Q: What does DFT (PBEsol) give for the (001) monoclinic potassium aluminum niobium oxide KAl$_{2}$NbO$_{6}$ surface (space group #15) (11.3 Å thick layer)?
A: The computed energy band gap is 2.36 eV.

Q: What does r2SCAN meta-GGA give for NbO (space group Pm-3m)?
A: The a-axis lattice constant is 4.217 Å.
In experiments on it, a = 4.211 Å (cubic).

Q: What does DFT (PBEsol) give for aluminum on the zinc site (site 1 of 2) in tetragonal intermetallic CrZn$_{6}$ (space group #139) (substitution level 1/24)?
A: The DOS near E$_{F}$ (about ±0.4 eV) is 0.424 states/eV per atom, the spin polarization near E$_{F}$ is -16.37 %, the total spin magnetic moment of the cell is 0.795 Bohr magnetons and the maximum site-projected spin moment is 1.220 Bohr magnetons.

Task: estimate the r2SCAN meta-GGA result for Ga substituting for Zn in ZnPo (space group F-43m) (1 in 16).
Answer: a-axis lattice constant 6.348 Å and relative change in mean atomic volume 1.124 %

Task: estimate the DFT (PBEsol) result for monoclinic osmium ruthenium phosphide OsRuP$_{4}$ (space group #10).
Answer: transverse wave speed c$_{T}$ in a polycrystalline solid 4.422 km/s and Debye temperature from elastic wave velocities 597.7 K

Q: What does HLE17 give for boron on the carbon site (site 1 of 2) in hexagonal Ti$_{4}$C$_{3}$As (space group #194) (doped with 16.7% boron)?
A: The DOS near E$_{F}$ (about ±0.4 eV) is 0.404 states/eV per atom.

Task: estimate the HSE12+SOC result for the (100) surface of Rb2MgClBr3 (space group Immm) (7.5 Å film).
Answer: ionisation energy 6.41 eV

Q: What does optB88-vdW give for Sb substituting for Cu in SrCu3O4 (space group Pm-3n) (1 in 12)?
A: The DOS near E$_{F}$ (about ±0.4 eV) is 0.419 states/eV per atom.

Task: estimate the HSE03 result for silver on the rhodium site in monoclinic intermetallic Ir$_{4}$Rh (space group #12) (substitution level 1/6).
Answer: DOS near E$_{F}$ (about ±0.4 eV) 0.818 states/eV per atom

Task: estimate the DFT-LDA result for Mg6CrNiO8 (space group P4/mmm).
Answer: DOS near E$_{F}$ (about ±0.4 eV) 0.159 states/eV per atom, spin polarization near E$_{F}$ -19.33 % and maximum site-projected spin moment 3.254 Bohr magnetons

Q: What does r2SCAN meta-GGA give for a neutral gold-on-palladium antisite in tetragonal intermetallic Pd$_{2}$AuZn$_{3}$ (space group #123) (24-atom cell, μ$_{i}$ = μ$_{i}$(pure element))?
A: The ΔE$_{f}$ is 0.76 eV.

Task: estimate the GAM result for cubic potassium sodium chromium hydride K$_{2}$NaCrH$_{6}$ (space group #225).
Answer: CBM effective mass 0.68 mₑ